Computed values

compound	case	functional	remark	molecular ΔE_ads (negative for binding) [eV]
amorphous SiO2 surface with an OH density of 4.1 nm⁻²	tetrakis(dimethylamido)hafnium adsorbed on a full inhibitor layer of bis(dimethylamino)dimethylsilane (bound by SiMe2(NMe2)2 + H* → SiC4H12N* + C2H7N; 2.1 per nm²), less one molecule per cell,, 1.45 nm² periodic slab model	rev-vdW-DF2//r2SCAN+rVV10	not checked against measurements; one patch of a glass that a learned potential made; the reference layer relaxed to a lower form; the slab has a lower form	-0.68